Computed values

Within PBEsol+DMFT at 600 K with a fixed double counting, MnAl3 (Cmcm) (double counting: fixed, bands: pbesol, kelvin: 600) is found to have a DMFT magnetic-ion character of the band-edge states (lesser of the two edge values, 0 if there is no gap or a broad band defines it) of 0.00 %. A (001)-oriented surface of intermetallic La₃Co₂Ga₃ (C2/m, monoclinic) (nonmagnetic calculation) was studied in r2SCAN, where its work function equals 3.00 eV. intermetallic Fe₄CoAl₂ (R3̄m, rhombohedral) was studied in r2SCAN, where its average volume per atom equals 12.0 Å^3/atom. The (331) surface of Co2NbGa (Fm-3m) was studied in r2SCAN, where its work function equals 4.48 eV. 2H-CuAlO₂ (P6₃/mmc, hexagonal) was studied in r2SCAN, where its calculated density equals 5.14 g/cm^3, its E_compound − E_competing phases equals -27 meV per atom and its cohesive energy equals 5.58 eV atom⁻¹. Measurements on CuAlO2 (rhombohedral, R-3m) find a density of 5.104 g/cm³ (X-ray). A (101̄4)-oriented surface of dolomite CaMg(CO₃)₂ (R3̄, rhombohedral) was studied in r2SCAN, where its surface energy equals 0.56 J m⁻². terbium osmium boride (TbOsB₂) (Pnma, orthorhombic) was studied in r2SCAN, where its calculated density equals 12.31 g/cm^3, its E_compound − E_competing phases equals -7 meV per atom and its total DOS at the Fermi energy equals 0.38 per eV per atom. Zn2Sb2O7 (Fd-3m) was studied in HSE06, where its formation energy per atom equals -1.34 eV atom⁻¹.